Calculated properties

Compound, Space group, Case, Functional, Remark, ⁶⁹Ga isotropic hyperfine coupling [MHz], ⁶⁹Ga anisotropic hyperfine parameter b (A∥ = a + 2b) [MHz]
zinc-blende GaP, F-43m, "N on P's site next to S on P's site, charge 0, spin 1/2, about Cs symmetry, nucleus: Ga with 1 N at 2.05 Å, 2 P at 2.43 to 2.44 Å and 1 S at 2.59 Å, with the most spin", HSE06, this charge is never the stable one; the isotropic part lacks core polarization, 2219, 17.5
GaN, -, "As–Zn complex (As_N–Zn_Ga), charge 0, spin 1/2, about Cs symmetry, nucleus: Ga with 4 N at 1.93 to 1.97 Å, 3.24 Å from the atom with the most spin", r2SCAN on HSE06 geometries, the isotropic part lacks core polarization; in a test radical the isotropic part was over 25% off the all-electron value, -11.8, 0.57
monoclinic Ga2O3, -, "Be–C complex (Be_Ga–C_O), charge 0, spin 1/2, on the Ga site with 4 O at a mean 1.84 Å and the O site with 3 Ga at a mean 1.87 Å, about C1 symmetry, nucleus: Ga with 4 O at 1.83 to 1.87 Å, 4.75 Å from the atom with the most spin", DD-PBE0 on HSE06 geometries, this charge is never the stable one; the isotropic part lacks core polarization, 21.1, 1.30
GaAs, -, "Fe interstitial, charge +2, spin 2, about C3v symmetry, nucleus: Ga with 4 As at 2.43 to 2.55 Å, 5.02 Å from the atom with the most spin, mean of 3 alike", HSE06, the isotropic part lacks core polarization, 3.34, 1.70
corundum (Al2O3), -, "Ga–Y complex (Ga_Al–Y_Al), charge +1, spin 1/2, about C1 symmetry, nucleus: Ga with 5 O at 1.84 to 2.10 Å, part of the defect, 2.44 Å from the atom with the most spin", PBEsol on HSE06 geometries, the isotropic part lacks core polarization, -24.7, 0.88
4H-SiC, P63mc, "Ga on Si's site next to O on C's site, 4H polytype, charge 0, spin 1/2, on the hexagonal site of Si and the quasi-cubic site of C, about C1 symmetry, nucleus: Ga with 3 C at 1.96 Å and 1 O at 2.15 Å, part of the defect, 3.37 Å from the atom with the most spin", HSE06, the isotropic part lacks core polarization, 25.7, 9.30
alpha-quartz SiO2, P3221, "Ga on Si's site next to Ge on Si's site, charge 0, spin 1/2, about C1 symmetry, nucleus: Ga with 4 O at 1.75 to 2.01 Å, part of the defect, 2.01 Å from the atom with the most spin", DD-PBE0 on HSE06 geometries, "HSE06, which gave the structure, may spread the hole too far; the isotropic part lacks core polarization", -34.5, -1.09
MgO, -, "Ga–Li complex (Ga_Mg–Li_Mg), charge -1, spin 1/2, about C2v symmetry, nucleus: Ga with 4 O at 2.03 to 2.19 Å, part of the defect and with the most spin", HSE06, this charge is never the stable one; the isotropic part lacks core polarization, 7776, 13.9
ordered Hf0.5Zr0.5O2, "Pc, #7", "Ga–H complex (Ga_Hf–H_i), polar orthorhombic phase, Hf and Zr in alternate (001) planes, charge +1, spin 1/2, about C1 symmetry, nucleus: Ga with 5 O at 1.92 to 2.01 Å and 1 H at 2.15 Å, part of the defect, 2.5 Å from the atom with the most spin", DD-PBE0 on HSE06 geometries, "a lower, rearranged state exists; the isotropic part lacks core polarization", -29.9, 0.97
monoclinic InGaZnO4, "P2/m, #10", "Re replacing Ga, Ga and Zn ordered in rows, charge +2, spin 1, about Cs symmetry, nucleus: Ga with 4 O at 1.85 to 1.91 Å, 3.26 Å from the atom with the most spin", HSE06, the isotropic part lacks core polarization, 40.4, 1.79